| Formula | Space group | System | Functional | Mean separation ⟨d⟩ between vanadium and its 4 closest neighbors [Å] |
|---|---|---|---|---|
| orthorhombic La2VWN4 | Pmma, #51 | 2/2 SL | r2SCAN | 1.979 |